WNi3In2 in P4/mmm by DFT (PBEsol) -> density of electronic states g(E) within roughly 0.2 eV on either side of the Fermi level 0.678 states/eV per atom, arithmetic mean of the Voigt and Reuss shear moduli 58.36 GPa, Young's modulus E in the Hill approximation 157.4 GPa, elastic stiffness constant C11 226.5 GPa, elastic stiffness constant C12 145.9 GPa, elastic stiffness constant C13 152.4 GPa